First-principles data

* Al3 Ga1 P4 (P-43m), W(Ga), an ordered alloy: HSE W–P nearest-neighbour bond length for charge +1 2.37 Å, distance of the W atom from the lattice site, charge +1 0.01 Å, W–P nearest-neighbour bond length for charge 0 2.36 Å, distance of the W atom from the lattice site, charge 0 0.00 Å, W–P nearest-neighbour bond length for charge -1 2.43 Å, distance of the W atom from the lattice site, charge -1 0.01 Å